compound & space group & case & theory & closest O-Ti contact [angstrom] & closest O-C contact [angstrom] & O–vacancy distance (vacancy on the nearest ideal C site) [angstrom] \\
\hline
TiC & Fm-3m & interstitial O, most stable site, O takes a site of C and pushes that atom out, O next to 6 Ti and 1 C, host C displaced off the lattice sites & DFT (r2SCAN) & 2.11 & 2.48 & 0.20 \\